GGA-PBE run on BaNi2As2 (I4/mmm), at p = 20 GPa finished: density of states within about 0.2 eV of the Fermi level = 0.525 states/eV per atom
SCAN run on LiAuSb (P4/nmm), ε_biax = -3% in the (100) plane finished: density of states within about 0.2 eV of the Fermi level = 0.471 states/eV per atom
LDA run on CdBi2 (P6/mmm) finished: density of states within about 0.2 eV of the Fermi level = 0.576 states/eV per atom, mean Fermi velocity = 9.203 10⁵ m/s
r²SCAN run on δ2-molybdenum mononitride finished: density of states within about 0.2 eV of the Fermi level = 0.441 states/eV per atom, mean Fermi velocity = 7.453 10⁵ m/s
r2SCAN+rVV10 run on TiSSe (P3m1) finished: density of states within about 0.2 eV of the Fermi level = 0.131 states/eV per atom
LDA run on Ti2VMoN4 (Cm), +3.6% biaxial strain in the (010) plane, other dimensions held finished: density of states within about 0.2 eV of the Fermi level = 0.471 states/eV per atom
BLYP run on AlB2-type vanadium diboride (P6/mmm), ε_biax = -2% in the (0001) plane finished: density of states within about 0.2 eV of the Fermi level = 0.481 states/eV per atom, mean Fermi velocity = 4.394 10⁵ m/s, energy relative to the unstrained cell = 14.16 meV/atom, mean in-plane stress, positive in tension = -14.22 GPa
revPBE run on VFeC (P3m1), uniaxially strained by +0.8% along [0001] finished: density of states within about 0.2 eV of the Fermi level = 0.917 states/eV per atom, mean Fermi velocity = 2.242 10⁵ m/s, spin polarisation near the Fermi level = 20.99 %, largest spin moment on one atom = 1.348 μB, energy relative to the unstrained cell = 0.502 meV/atom, uniaxial stress, positive in tension = 2.175 GPa
GGA-PBEsol run on Fe3Co2Ni (P4/mmm) finished: density of states within about 0.2 eV of the Fermi level = 1.019 states/eV per atom, spin polarisation near the Fermi level = -72.43 %, largest spin moment on one atom = 2.747 μB
GGA-PBE run on WTa2 (I4/mmm) finished: density of states within about 0.2 eV of the Fermi level = 0.939 states/eV per atom, mean Fermi velocity = 5.270 10⁵ m/s
PBE+D3(BJ) run on TiNb2S4Se2 (P-3m1) finished: density of states within about 0.2 eV of the Fermi level = 0.490 states/eV per atom
optB88-vdW run on Mo2RhPt (P3m1) finished: density of states within about 0.2 eV of the Fermi level = 1.094 states/eV per atom